At the RPBE on rescaled r2SCAN geometries level, a freestanding 1.3-nm-diameter nanowire oriented along the [001] direction of HfSi$_2$ [Cmcm, no. 63] (30 atoms per repeat, as Hf10Si20, 300 K, current along the wire) (remark: not checked against measurements) shows a ballistic electrical conductance for a chemical potential shift of -0.2 eV of 5.40 G₀, a ballistic electrical conductance for a chemical potential shift of -0.1 eV of 4.71 G₀, a ballistic electrical conductance for a chemical potential shift of +0.1 eV of 5.89 G₀ and a ballistic electrical conductance for a chemical potential shift of +0.2 eV of 8.16 G₀.
At the PBEsol on rescaled r2SCAN geometries level, a freestanding 0.61-nm-diameter nanowire oriented along the [0001] direction of VSi$_2$ [P6$_2$22, no. 180] (15 atoms per repeat, as V5Si10, 300 K, current along the wire) (remark: not checked against measurements; partly reconstructed from the ideal cut; functionals differ widely on its moments; its moments gain little, and may vanish with more k-points) shows a ballistic electrical conductance for a chemical potential shift of -0.2 eV of 1.42 G₀, a ballistic electrical conductance for a chemical potential shift of -0.1 eV of 1.63 G₀, a ballistic electrical conductance for a chemical potential shift of +0.1 eV of 1.73 G₀ and a ballistic electrical conductance for a chemical potential shift of +0.2 eV of 1.82 G₀.
At the r²SCAN level, a free-standing 0.59 nm diameter [001] nanowire of W2N [I41/amd] (18 atoms per repeat, as W12N6, 300 K, current along the wire) (remark: not checked against measurements; magnetic here, unlike the bulk, perhaps spuriously; functionals differ widely on its moments; another spin state competes; gapped, so only thermal carriers conduct and the value is very unsure) shows a ballistic Landauer conductance of 0.111 G₀, a ballistic Landauer conductance per cross-sectional area G/A of 0.0311 ×10¹⁵ S/m², a ballistic conductance per unit area normalised by its bulk value of 0.0431 and a σ/σ$_{bulk}$ in the constant relaxation time approximation with τ = τ$_{bulk}$ of 0.0189.
At the PBEsol on rescaled r2SCAN geometries level, a freestanding 1.59-nm-diameter nanowire oriented along the [0001] direction of WC [P$\bar{6}$m2, no. 187] (54 atoms per repeat, as W27C27, 300 K, current along the wire) (remark: not checked against measurements; functionals differ widely on its moments) shows a ballistic electrical conductance for a chemical potential shift of -0.2 eV of 20.9 G₀, a ballistic electrical conductance for a chemical potential shift of -0.1 eV of 20.4 G₀, a ballistic electrical conductance for a chemical potential shift of +0.1 eV of 18.9 G₀ and a ballistic electrical conductance for a chemical potential shift of +0.2 eV of 19.9 G₀.